Crystal; Symmetry; Case; Method; Remark; Result
ZrTiN2; #123; dilute Si solute; r²SCAN; it replaces Zr; "enthalpy of solution at saturation 2.42 eV; solute relaxation volume -9.4 Å³ per solute atom"
D022 titanium trialuminide; #139; dilute Au solute; r²SCAN; it replaces Al; "enthalpy of solution at saturation 0.71 eV; solute relaxation volume 1.8 Å³ per solute atom"
MnAl12; #204; dilute Sn solute; r²SCAN; it replaces Al; "enthalpy of solution at saturation 0.78 eV; solute relaxation volume 9.8 Å³ per solute atom"
NiAs-type rhodium monotelluride; -; dilute Si solute; r²SCAN; it replaces Te; "enthalpy of solution at saturation 0.73 eV; solute relaxation volume -6.9 Å³ per solute atom"
tetragonal yttrium dicarbide; #139; dilute Cu solute; r²SCAN; it replaces C; "enthalpy of solution at saturation 1.90 eV; solute relaxation volume 4.7 Å³ per solute atom; maximum binding energy between the solute and a neighbouring vacancy 1.06 eV"
SrCo2Al9; #191; dilute Si solute; r²SCAN; it replaces Al; "enthalpy of solution at saturation 0.04 eV; solute relaxation volume -4.4 Å³ per solute atom"
CrB-type tantalum monoboride; -; dilute Co solute; r²SCAN; it replaces B; "enthalpy of solution at saturation 1.18 eV; solute relaxation volume 7.0 Å³ per solute atom"
Nb5GaSn2; #140; dilute Si solute; r²SCAN; it replaces Ga; "enthalpy of solution at saturation -0.02 eV; solute relaxation volume -2.3 Å³ per solute atom"
Ca5Ir3O12; #189; dilute Si solute; r²SCAN; it replaces Ir; "enthalpy of solution at saturation 1.67 eV; solute relaxation volume -7.7 Å³ per solute atom"
rock-salt zirconium monocarbide; -; dilute Cu solute; r²SCAN; it replaces C; "enthalpy of solution at saturation 1.94 eV; solute relaxation volume 9.8 Å³ per solute atom; maximum binding energy between the solute and a neighbouring vacancy 0.02 eV"
TaW; Fd-3m; dilute Mo solute; r²SCAN; it replaces Ta; "enthalpy of solution at saturation 0.12 eV; solute relaxation volume -2.3 Å³ per solute atom"
Ti2CN; P4/mmm; dilute Sr solute on Ti's site; r²SCAN; -; "enthalpy of solution at saturation 4.32 eV; solute relaxation volume 13.6 Å³ per solute atom"
LaRh2Ge2; #139; dilute boron-for-germanium substitution (BGe); r²SCAN; -; "enthalpy of solution at saturation 0.42 eV; solute relaxation volume -6.5 Å³ per solute atom"
mitrofanovite Pt3Te4; R-3m; dilute Al solute; r²SCAN+rVV10; it replaces Te; "enthalpy of solution at saturation 1.68 eV; solute relaxation volume 0.6 Å³ per solute atom"
L10 iron platinum; #123; dilute Ti solute; r²SCAN; it replaces Fe; "enthalpy of solution at saturation -0.01 eV; solute relaxation volume 2.4 Å³ per solute atom; impurity moment μ_imp -0.5 μB"
tantalum mononitride; #189; dilute fluorine-for-nitrogen substitution (FN); r²SCAN; -; "enthalpy of solution at saturation 4.16 eV; solute relaxation volume 4.1 Å³ per solute atom"
SrRh2Ge2; #139; dilute Sb solute; r²SCAN; it replaces Ge; "enthalpy of solution at saturation 0.23 eV; solute relaxation volume 7.5 Å³ per solute atom"
Ti8GeSi7; #2; dilute Y solute; r²SCAN; it replaces Ti; "enthalpy of solution at saturation 1.83 eV; solute relaxation volume 13.2 Å³ per solute atom"
Mo15S19; #176; dilute yttrium-for-molybdenum substitution (YMo); r²SCAN; -; "enthalpy of solution at saturation 1.41 eV; solute relaxation volume 3.4 Å³ per solute atom"
SrRuO3; I4/mcm; dilute Hf solute; r²SCAN; it replaces Ru; "enthalpy of solution at saturation 0.03 eV; solute relaxation volume 7.2 Å³ per solute atom"
SrPdIn2; Cmcm; dilute Cu solute; r²SCAN; it replaces Pd; "enthalpy of solution at saturation 0.33 eV; solute relaxation volume -0.7 Å³ per solute atom"
BaIr2Si2; P21/c; dilute Mn solute; r²SCAN; it replaces Si; "enthalpy of solution at saturation 0.68 eV; solute relaxation volume 6.5 Å³ per solute atom; impurity moment μ_imp 3.6 μB"
ZrCoGa; #189; dilute V solute; r²SCAN; it replaces Ga; "enthalpy of solution at saturation 0.38 eV; solute relaxation volume 1.2 Å³ per solute atom; impurity moment μ_imp -0.7 μB"
rock-salt TiN; Fm-3m; dilute Ni solute; r²SCAN; it replaces Ti; "enthalpy of solution at saturation 1.40 eV; solute relaxation volume -0.6 Å³ per solute atom; impurity moment μ_imp 1.4 μB"
1T'-molybdenum ditelluride; -; dilute Ca solute; r²SCAN+rVV10; it replaces Mo; "enthalpy of solution at saturation 2.72 eV; solute relaxation volume 13.2 Å³ per solute atom"
La5Ir2; C2/c; dilute Sn solute; r²SCAN; it replaces Ir; "enthalpy of solution at saturation 0.78 eV; solute relaxation volume 15.8 Å³ per solute atom"
rutile ruthenium(IV) oxide; -; dilute barium-for-ruthenium substitution (BaRu); r²SCAN; -; "enthalpy of solution at saturation 3.86 eV; solute relaxation volume 20.4 Å³ per solute atom"
MnFe6Ga6; #71; dilute Mo solute; r²SCAN; it replaces Mn; "enthalpy of solution at saturation 0.69 eV; solute relaxation volume -1.2 Å³ per solute atom"
C54 TiGe2; Fddd; dilute As solute; r²SCAN; it replaces Ge; "enthalpy of solution at saturation 0.50 eV; solute relaxation volume 0.1 Å³ per solute atom"
D019 WCo3; -; dilute Sn solute; r²SCAN; it replaces W; "enthalpy of solution at saturation 1.05 eV; solute relaxation volume 4.6 Å³ per solute atom"
Ru9Zn7Sb8; #225; dilute W solute; r²SCAN; it replaces Sb; "enthalpy of solution at saturation 0.24 eV; solute relaxation volume -5.4 Å³ per solute atom"
AlB2-type tantalum diboride; #191; dilute nitrogen-for-boron substitution (NB); r²SCAN; -; "enthalpy of solution at saturation 5.69 eV; solute relaxation volume 2.2 Å³ per solute atom; maximum binding energy between the solute and a neighbouring vacancy 0.93 eV"